Computed values

Formula & Space group & Case & Functional & Remark & Result \\
\hline
Na2InLaIBr5 & P1 & - & GGA-PBEsol & - & E_form -1.59 eV per atom \\
Te3SeO8 & Ama2 & - & PBEsol+D3(BJ) & - & m_e* 1.05 mₑ \\
Al4CO4 & Cmc21 & +1% biaxial strain in the (001) plane & GGA-PBEsol & - & strain energy per atom 1.836 meV/atom; average in-plane normal stress (+ tensile, − compressive) 2.344 GPa \\
Ta6CN5 & P-31m & - & HSE & - & calculated energy band gap 0.00 eV \\
RbMg4P2Bi & P4/mmm & - & r²SCAN & - & calculated E_g (direct) 1.231 eV \\
GaF & Imma & - & PET-OMAD-S+D3(BJ) (machine-learned potential) & - & volume per atom 16.6 Å3/atom \\
Mo3N & P6322 & - & HSE & - & calculated energy band gap 0.00 eV \\
La6LuScO2 & Fm-3m & +1% biaxial strain in the (001) plane & HSE & without LO-TO splitting & highest optical phonon frequency at Γ 301 cm^-1 \\
Ta2Ti3CN4 & P-6m2 & - & GGA-PBEsol & - & D(E) averaged from about 0.2 eV below to about 0.2 eV above E_F 0.642 states/eV per atom; spin polarization ratio near the Fermi energy 11.73 %; G_VRH 178.7 GPa; Hill-averaged Young's modulus 446.0 GPa; elastic stiffness c11 557.9 GPa; elastic stiffness c12 175.4 GPa \\
Pt4Ru & I4/m & - & HSE & - & B_0 295 GPa \\
SnMg2S3O & Cm & [001], [010] shear strain component = +5.4% & HSE & - & calculated energy band gap 1.33 eV \\
ZnCd2BeS4 & R3m & [11-20] axis strained uniaxially by -1.2% & r²SCAN & - & volume per atom 20.9 Å3/atom \\